Formula, System, Functional, Shortest H–Rh bond length between adsorbate and surface [Å]
atomic H adsorbed on Al/Rh-terminated RhAl(110) precovered with 5.9 AlCl per nm², 1.01 nm² cell, rev-vdW-DF2, 1.83